DFT (r2SCAN) predicts that a (20$\bar{2}$1) slab of Al$_{5}$C$_{3}$N (space group P6$_{3}$mc) (remark: may be polar) has a surface formation energy of 1.9 J m-2.
r2SCAN+rVV10 gives a (331) slab of Hg$_{3}$BeTe$_{4}$ (space group P$\bar{4}$3m) a surface formation energy of 0.4 J m-2.
DFT (r2SCAN) predicts that a (10$\bar{1}$4) slab of LiSr$_{3}$RuO$_{6}$ (space group R$\bar{3}$c) has a surface formation energy of 1.2 J m-2.
DFT (r2SCAN) predicts that a (331) slab of inverse Heusler Fe$_{2}$CoGa has a surface formation energy of 2.1 J m-2.
DFT (r2SCAN) predicts that a (20$\bar{2}$5) slab of μ-Mo$_{6}$Fe$_{7}$ has a surface formation energy of 2.8 J m-2.
DFT (r2SCAN) gives the CeFe2H6(112) surface (space group Cmmm) a surface formation energy of 1.1 J m-2.
DFT (r2SCAN) predicts that a (001) slab of Th$_{2}$Si$_{3}$ (space group Imm2) has a surface formation energy of 1.0 J m-2.
r2SCAN+rVV10 gives the (001) surface of SnI2Br2 (space group C2/c) a surface formation energy of 0.1 J m-2.
DFT (r2SCAN) gives the (21-31) surface of Cr5Al8 (space group R3m) a surface formation energy of 1.6 J m-2.
DFT (r2SCAN) gives a (100) slab of MgZr$_{2}$O$_{5}$ (space group C2/c) a surface formation energy of 1.2 J m-2.
r2SCAN+U predicts that a (010) slab of wolframite NiWO$_{4}$ has a surface formation energy of 0.8 J m-2.
DFT (r2SCAN) predicts that the (012) surface of Ag3Sb (space group Pmmn) has a surface formation energy of 0.6 J m-2.